Calculated properties

- La4GeSb [P21/m]: DFT (r2SCAN) energy of formation -0.85 eV/atom
- 6R-TaSe2, substitutional silicon on the selenium site (site 3 of 4), 1 in 16: rVV10 substitution energy 2.44 eV
- ZnCuCr4Se8 [F-43m]: DFT (r2SCAN) net moment 0.80 μB/atom
- Ca-Mg-Cu compound CaMg2Cu2 [Cmc21, #36], (010)-oriented surface, 9.0 Å film: PET-OMAD-S (machine-learned potential) surface energy 0.52 J/m2
- Y5Pd4In [P4/mmm]: N12 density of states within about 0.2 eV of the Fermi level 0.618 states/eV per atom
- Sr2Li3AgAl2Se8 [P2, #3]: DFT (PBEsol) (remark: doubtful: the gap is so narrow that the bands may be crossed or inverted) calculated band gap 0.07 eV
- Cu3InSe4 [I-42m], (100) surface, 11.2 Å film: r2SCAN+D4 (remark: doubtful: it includes the strain energy of another functional's geometry) surface energy 0.87 J/m2
- Sr-Pd-Al compound SrPdAl3, film, in (100) orientation,, about 13 Å thick, with Sn for the outermost Al: HISS density of states within about 0.2 eV of the Fermi level 0.384 states/eV per atom
- MgHgZn2Se4 (magnesium mercury zinc selenide) [I-42m, #121]: GW (G0W0@r2SCAN) calculated band gap 2.12 eV
- CaMnSb2 (calcium manganese antimonide) [P4/nmm, #129], (100)-oriented surface, 4.3 Å film: hybrid DFT (HSE06) (remark: not the ground state; doubtful) spin polarisation near the Fermi level -72.06 %
- TaNb4Si3 (tantalum niobium silicide) [I4/mcm, #140], (101)-oriented surface, 9.0 Å film: BEEF-vdW calculated band gap 0.00 eV
- Li2CeN2 (lithium cerium nitride) [P-3m1, #164], (10-11)-oriented surface, 5.4 Å film: PET-OMat-S (machine-learned potential) surface energy 0.65 J/m2
- Pb3SSeTe [C2/m, #12], substitutional chlorine on the sulfur site, 1 in 6: DFT (PBEsol) calculated widest gap near the Fermi level 0.227 eV, calculated gap between filled and empty levels 0.000 eV
- Ta5W4Ru [P4/mmm], (110) surface, 6.8 Å film: DFT (PBEsol) calculated band gap 0.00 eV
- Ag3VSe4 (silver vanadium selenide) [P-43m, #215], neutral antisite selenium on the silver sublattice, 32-atom cell, from the pure elements: DFT (r2SCAN) defect formation energy 1.57 eV
- Mn-Ir-Al compound Mn2IrAl [F-43m, #216], (110)-oriented surface, 8.3 Å film: hybrid DFT (HSE06) density of states within about 0.2 eV of the Fermi level 0.350 states/eV per atom, spin polarisation near the Fermi level -1.27 %, largest spin moment on one atom 4.410 μB
- BaMnPtO6 [P312], (11-20) surface, 7.7 Å film: HISS (remark: doubtful: the run may have ended in a false, metastable or unconverged electronic or spin state) net moment 0.26 μB/atom
- In2PBi [I-42d], (110) surface, 4.5 Å film: DFT (r2SCAN) electron affinity 3.46 eV
- Sn4Si3Ge5 [Cm, #8], substitutional gallium on the tin site (site 2 of 4), 6.25% Ga: DFT (r2SCAN) lattice constant a 21.62 Å, lattice constant b 4.134 Å, lattice constant c 6.868 Å, mean distance from the doped site to its 4 nearest neighbours 2.518 Å, change in volume per atom -1.118 %
- KLiPdCl6 (potassium lithium palladium chloride) [P312, #149], (11-20)-oriented surface, 9.4 Å film: HLE16 electron affinity 8.58 eV
- K4TlInCl6 [C2/m]: DFT (r2SCAN) volume 31.8 Å³/atom
- Ca-Rh-Pd compound Ca4RhPd3 [P4/mmm, #123], neutral antisite rhodium on the palladium sublattice (site 2 of 3), 32-atom cell, from the pure elements: DFT (LDA) (remark: doubtful: it includes the strain energy of another functional's geometry) defect formation energy 0.89 eV
- NbMoSeTe3 [P3m1, #156], substitutional antimony on the niobium site, 1 in 4: rVV10 density of states within about 0.4 eV of the Fermi level 0.395 states/eV per atom, net spin moment of the cell 0.000 μB, largest spin moment on one atom 0.000 μB
- Sn2Si9C [P3m1], neutral Si-on-Sn antisite (next to 3 C and 1 Si), 36-atom cell, from the pure elements: DFT (r2SCAN) defect formation energy 0.07 eV